Computed values

According to r²SCAN+rVV10, a free-standing (100) slab of polar orthorhombic (Pca21) HfO2 with 6 cation layers (clean slab with relaxed in-plane lattice vectors, areas from the initial (as-cut) cell, polar axis along [001]) (remark: not checked against measurements; the film left that phase as it relaxed, and what it became depends on the search; the k-mesh can miss a band edge) has a two-surface average ionization energy (IE) of 8.49 eV, a mean of the top- and bottom-surface EAs of 3.80 eV and a calculated electronic band gap (counting any surface states) of 4.7 eV.